[HSE06] Cs4PdPtH4 (Cmmm, #65): mean nearest-neighbour (NN) distance of platinum for a coordination number of 2 = 1.669 angstrom
[r2SCAN] tetragonal Mn3Ge (I4/mmm, #139) (remark: not the ground state; doubtful): lattice parameter a = 3.677 angstrom, lattice parameter c = 7.338 angstrom, density = 7.948 g/cm^3, nearest-neighbor distance averaged over all atoms = 2.597 angstrom [experiment: a = 3.816 Å (D0_22, composition Mn3.4Ge, fct subcell)]
[mBEEF] Ta5Fe (P4/mmm, #123), (100)-plane biaxial strain: +2.4%, cell clamped out of plane: electronic DOS in a window of about ±0.2 eV centered on the Fermi energy = 0.956 states/eV per atom, DOS spin polarization near E_F = 6.48 %, highest spin moment of any atom = 1.789 Bohr magnetons
[r2SCAN] KLuIn2Br6 (R3) (remark: doubtful: two programs disagree under PBEsol): lattice parameter c = 19.66 angstrom
[TASK] Na2LiInBr6 (R3, #146): m_e* = 1.77 m_e
[r2SCAN] KRhSe2 (P-3m1): m_e* = 0.37 m_e
[PBEsol] Cd2SeTe (R3m, #160): cell volume per atom = 31.1 Å^3/atom
[HISS+SOC] BaIn2TeSe3 (C2, #5), under biaxial strain of -2% in the (100) plane: calculated minimum direct band gap = 2.758 eV